According to RPBE//rev-vdW-DF2, Al(C₂H₅)₃_ad on the Al₃Sc(111) facet terminated by both Al and Sc and already bearing C₂H₅ at a surface density of 5.2 nm⁻² (1.16 nm² cell) (remark: the same calculation in rev-vdW-DF2 missed its lab check on clean surfaces) has an adsorption energy (negative values indicate binding) of 0.35 eV.

According to LAK on r²SCAN geometries, an In atom (bonded to 5 O; to 6 O without the defect; 3.88 Å from the defect) at interstitial H (charge +1; as a hydroxyl; nearest metals Zn at 2.5 Å, Zn at 2.5 Å, Zn at 2.7 Å, Zn at 2.7 Å and In at 2.8 Å) in amorphous indium zinc oxide with an atomic In:Zn ratio of 1:2 (remark: such values missed their lab check, which had only other elements; a learned potential made the glass) has a ¹¹⁵In C_Q of 217 MHz.

At the r2SCAN level, a free-standing 3.11 nm thick (111) film of Ir in Fm-3m (14 atomic layers, with 7.8 F atoms/nm² adsorbed in an ordered layer on the top face, 300 K, current along [10-1]) (remark: not checked against measurements) shows a ballistic Landauer conductance per unit width at μ − E_F = -0.2 eV of 58.8 G₀/nm, a ballistic Landauer conductance per unit width at μ − E_F = -0.1 eV of 58.9 G₀/nm, a ballistic Landauer conductance per unit width at μ − E_F = +0.1 eV of 58.7 G₀/nm and a ballistic Landauer conductance per unit width at μ − E_F = +0.2 eV of 57.2 G₀/nm.

At the rev-vdW-DF2 level, the band of the Sn-H stretch of SnH bonded to three Si (one mode per cell) at the reacting site before the step H* + H* → H2(g) (at neighbouring atoms of two dimers in one row (Si-H and Sn-H)) on Si(001)-(2×1):H surface (2.4 nm² cell) (remark: not checked against measurements) shows an integrated IR absorption intensity per cell, polarised along the surface normal of 42 km/mol.

At the LAK on r²SCAN geometries level, an In atom (neighbours O at 2.04, 2.05, 2.10 and 2.28 Å; nearest metal Ga at 3.07 Å; 2.33 Å from the defect) at an O vacancy with one H 3.4 Å away (charge 0; as H on metal; the missing O was bonded to 3 In and 1 Ga; the metals nearest to the vacant site are In at 1.6 Å, Ga at 2.2 Å, In at 2.3 Å, In at 3.3 Å and Ga at 3.6 Å) in amorphous indium gallium oxide with an atomic In:Ga ratio of 1:1 (remark: a learned potential made the glass; this form is never the stable one in HSE06) shows a spin-up minus spin-down s-electron count in the atomic PAW sphere of 0.023 electrons, a n_p↑ − n_p↓ within the atomic PAW sphere of 0.034 electrons and a d-orbital spin population in the atom's PAW sphere of 0.013 electrons.

According to harmonic transition-state theory on RPBE//rev-vdW-DF2, the reaction Ru(CH3NC(CH3)NCH2)(Me-amd)* → Ru(Me-amd)* + CH3NC(CH3)NCH2* on Al/Ru-terminated RuAl(110) (Me-amd: N,N'-dimethylacetamidinate) (remark: the barrier may be too low, as DFT didn't follow the whole path; the barrier may be far too high, as the path may not begin at the reactant's lowest pose) has a log10 k_fwd (s⁻¹) at 200 °C of -3.0, a log10 k_fwd (s⁻¹) at 300 °C of 0.0, a log10 k_fwd (s⁻¹) at 400 °C of 2.0 and a log10 of the reverse rate constant in s⁻¹ at 300 °C, per site at unit coverages of -7.9.

According to HSE06, In substituting for P near the pseudomorphic In₀.₅Ga₀.₅As/InP(001) interface (2.1 Å into the InP from interface 1, at a site bonded to 4 In) (remark: one site in one model; this method missed its lab check) has an ε(+1/0) − E_VBM, In₀.₅Ga₀.₅As of 0.15 eV, a distance below the In₀.₅Ga₀.₅As CBM of the Fermi level at which charge states +1 and 0 have equal formation energy of 0.37 eV, an ε(+1/0) − E_VBM, InP of 0.61 eV, a distance below the InP CBM of the Fermi level at which charge states +1 and 0 have equal formation energy of 0.71 eV, an ε(0/-1) − E_VBM, In₀.₅Ga₀.₅As of 0.49 eV and a distance below the In₀.₅Ga₀.₅As CBM of the Fermi level at which charge states 0 and -1 have equal formation energy of 0.03 eV.

According to rev-vdW-DF2, an antiparallel bilayer of GaSe-type AlS on PtS2 sliding from AbC AccA to AbC BaaB stacking (sites lettered from the bottom, anions in capitals, strained to a common lattice) (remark: not checked against measurements; this method probably binds layers somewhat too strongly) has an interlayer binding energy (in AbC AccA stacking) of 18.09 meV/Å², an activation energy for interlayer sliding from AbC AccA stacking of 18.54 meV per unit cell, a ΔE_slide/A out of AbC AccA stacking of 1.693 meV/Å^2 and a per-cell sliding energy barrier out of AbC BaaB stacking of 14.95 meV per unit cell.

According to r²SCAN ΔSCF on r²SCAN+rVV10 geometries, a Cl atom (bonded to Al, and to Al of the surface; Cl-Al 2.39 Å, Cl-surface Al 2.24 Å) of intact adsorbed AlCl3 on (0001)-oriented AlN with three-quarters of a monolayer of fluorine atoms, referenced to the topmost aluminum layer (coverage 1.00 per nm²) (remark: not checked against measurements; the slab has an unscreened polarization field; partly dissociated, with a bond stretched by over 18%; at best metastable, as a reacted form is lower; a bond of the surface opens) has an E_B(Cl 2p3/2) − E_B(Cl 2p3/2, Cl bonded to Al in AlCl₃ gas) of -0.74 eV, an initial-state component of the Cl 2p3/2 binding energy shift with respect to Cl bound to Al in gaseous AlCl₃ of 0.68 eV and a final-state contribution to the Cl 2p3/2 core-level shift relative to Cl bonded to Al in gas-phase AlCl₃ of -1.42 eV.

At the r²SCAN+rVV10 level, SiHCl₃ on unpassivated, bare Pd(111) (coverage 0.95 per nm², intact) (remark: at best metastable, as a reacted form is lower in r2SCAN+rVV10) shows a shortest bond from adsorbate Cl to surface Pd of 2.82 Å, a maximum adsorption-induced Si–Cl bond length change of 0.007 Å and a maximum adsorption-induced Si–H bond length change of 0.000 Å.

According to RPBE on r²SCAN geometries, Os diffusion by exchange with a vacancy in cubic TaC in Fm-3m (on Ta's site, paired with a vacancy of Ta) (remark: the same calculation in r2SCAN missed its lab check) has an activation energy for diffusion with a frozen-in vacancy concentration of 4.21 eV.

At the PBEsol (partly with r²SCAN force constants) + T-matrix and Boltzmann transport level, Sn-site Mg in rutile SnO₂ (charge -1, 1 unpaired electron, no free-carrier scattering, 1e20 defects/cm³, averaged over directions) (remark: the same calculation in r2SCAN missed its lab check on dopants that give free carriers; the defect's scattering is probably a little low; leaves out scattering by the defect's spin or reorientation; the change in the bonds probably reaches beyond the atoms calculated; sensitive to a small gap between the defect's levels) shows a lattice thermal conductivity at room temperature with defect scattering from force-constant changes only of 26.0 W m-1 K-1.